Computed values

| Formula | Space group | Case | Method | Remark | Result | measured |
|---|---|---|---|---|---|---|
| Ru2CoAl3 | Cmmm | - | SevenNet-l3i5 (machine-learned potential) | - | lowest optical phonon frequency at Γ (imaginary shown as negative) 115.7 1/cm | - |
| Ag$_{2}$CaGe$_{2}$ | #139 | -1% [110] uniaxial strain | r2SCAN | - | lowest optical phonon frequency at Γ (imaginary shown as negative) 65.55 1/cm | - |
| AlZr$_{2}$C | #194 | at the lattice parameters of Nb$_{2}$AlC | r2SCAN | - | lowest optical phonon frequency at Γ (imaginary shown as negative) 83.69 1/cm | - |
| GaAgCa$_{2}$ | #123 | - | PET-OMat-S (machine-learned potential) | - | lowest optical phonon frequency at Γ (imaginary shown as negative) 41.57 1/cm | - |
| CsC | #189 | - | r²SCAN+D4 | - | lowest optical phonon frequency at Γ (imaginary shown as negative) -49.78 1/cm; mean electronic dielectric constant ε$_{∞}$ 2.954; orientationally averaged refractive index in the long-wavelength limit 1.719; birefringence n$_{∥}$ − n$_{⊥}$ relative to the optic axis 0.070 | - |
| SrVNO2 | Ima2 | - | PET-OMAD-S (machine-learned potential) | doubtful: it relaxed to a cell whose proportions differ from the given one's by over 8% | lowest optical phonon frequency at Γ (imaginary shown as negative) -403.8 1/cm | - |
| PtAg3 | Pm-3m | at 2 GPa | HSE06 | - | lowest optical phonon frequency at Γ (imaginary shown as negative) 114.8 1/cm | - |
| ordered Mg$_{0.5}$Cd$_{0.25}$Zn$_{0.25}$S | #156 | - | r2SCAN | - | lowest optical phonon frequency at Γ (imaginary shown as negative) 40.82 1/cm; orientation-averaged phonon thermal conductivity at 300 K 9.628 W/(m·K); κ$_{L}$ perpendicular to c at 300 K 11.65 W/(m·K); κ$_{L}$,c(300 K) 5.587 W/(m·K); average lattice thermal conductivity of the isotopically pure crystal at 300 K 9.982 W/(m·K) | - |
| Ta3In | P4/mmm | +2.4% biaxial strain in the (100) plane | rev-vdW-DF2 | - | lowest optical phonon frequency at Γ (imaginary shown as negative) 98.07 1/cm | - |
| Ge$_{2}$BO$_{3}$Br | #150 | - | r2SCAN | - | lowest optical phonon frequency at Γ (imaginary shown as negative) 68.96 1/cm; orientation-averaged phonon thermal conductivity at 300 K 1.234 W/(m·K); κ$_{L}$ perpendicular to c at 300 K 1.407 W/(m·K); κ$_{L}$,c(300 K) 0.888 W/(m·K); average lattice thermal conductivity of the isotopically pure crystal at 300 K 1.276 W/(m·K) | - |
| Nb$_{2}$Mg$_{3}$O$_{8}$ | #12 | -4.5% [001] uniaxial strain | HSE06 | - | lowest optical phonon frequency at Γ (imaginary shown as negative) 125.9 1/cm | - |
| Hf2CuSn | P4/mmm | - | HSE12s | - | lowest optical phonon frequency at Γ (imaginary shown as negative) 97.45 1/cm | - |
| S | Cmme | - | HSE06+D3 | - | lowest optical phonon frequency at Γ (imaginary shown as negative) -37.15 1/cm | - |
| BiFeV | #194 | - | HSE12 | doubtful: the cell isn't fully relaxed | lowest optical phonon frequency at Γ (imaginary shown as negative) -554.9 1/cm | - |
| LiScPb2O6 | R3 | +1.6% uniaxial strain along [11-20] | PBEsol | - | lowest optical phonon frequency at Γ (imaginary shown as negative) 117.6 1/cm | - |
| Pb$_{2}$PtCaO$_{6}$ | #65 | +4.5% [100] uniaxial strain | PBEsol | - | lowest optical phonon frequency at Γ (imaginary shown as negative) 44.77 1/cm | - |
| MoFr$_{2}$OCl$_{5}$ | #107 | - | HISS | - | lowest optical phonon frequency at Γ (imaginary shown as negative) 22.58 1/cm | - |
| GaTiHfC | #164 | - | PET-OMAD-S (machine-learned potential) | - | lowest optical phonon frequency at Γ (imaginary shown as negative) 70.11 1/cm | - |
| SrSiO3 | P212121 | - | r2SCAN | - | lowest optical phonon frequency at Γ (imaginary shown as negative) 54.30 1/cm; mean electronic dielectric constant ε$_{∞}$ 2.746; orientationally averaged refractive index in the long-wavelength limit 1.657 | SrSiO3 (monoclinic): refractive index 1.637 (at 589 nm, larger of two listed indices) |
| NiPt$_{7}$ | #225 | - | MACE-MPA-0 (machine-learned potential) | - | lowest optical phonon frequency at Γ (imaginary shown as negative) 66.93 1/cm | - |
| chalcopyrite cadmium silicon diarsenide | - | +1% (100) biaxial strain | HSE06 | - | lowest optical phonon frequency at Γ (imaginary shown as negative) 53.22 1/cm | - |
| AgYSSe | #35 | - | r2SCAN | - | lowest optical phonon frequency at Γ (imaginary shown as negative) 34.62 1/cm; mean electronic dielectric constant ε$_{∞}$ 7.455; orientationally averaged refractive index in the long-wavelength limit 2.730 | - |
| BAl$_{4}$As$_{5}$ | #82 | - | PBEsol | - | lowest optical phonon frequency at Γ (imaginary shown as negative) 112.9 1/cm; mean electronic dielectric constant ε$_{∞}$ 10.45; orientationally averaged refractive index in the long-wavelength limit 3.232; birefringence n$_{∥}$ − n$_{⊥}$ relative to the optic axis 0.008 | - |
| Al$_{3}$N$_{2}$P | #156 | - | r2SCAN | - | lowest optical phonon frequency at Γ (imaginary shown as negative) 75.36 1/cm | - |